According to r2SCAN+D3(BJ), GeSSe (space group P3m1) has a volume of 21.3 Å³ per atom. At the PBEsol level, Hf2SiGeO8 (space group Cmmm) (2 + 2 superlattice) shows a mean electron effective mass of 0.42 electron masses. At the r2SCAN+D3(BJ) level, an isolated sheet of TiSe2 shows a lattice constant a of 3.539 Å, a mean distance to the nearest neighbour of 2.550 Å and a height between the outermost atoms of 3.053 Å. According to r2SCAN, Hf2TiSnC2O2 (space group Pm) (1 + 1 superlattice) has a volume of 15.0 Å³ per atom. According to r2SCAN, MoGeSi (space group Cmmm) has a formation energy of -0.25 eV per atom. At the PBE+D3(BJ) level, PtSeTe (space group P3m1) shows a density of states within about 0.4 eV of the Fermi level of 0.328 states/eV per atom. According to WC, Ti4Ag2LiCu (space group P4mm) (1/1 SL) (remark: doubtful: it includes the strain energy of another functional's geometry) has a formation energy of -0.04 eV per atom. At the PBEsol level, ordered ZnSe0.5Te0.5 (space group P3m1) shows a bulk modulus of 56 GPa.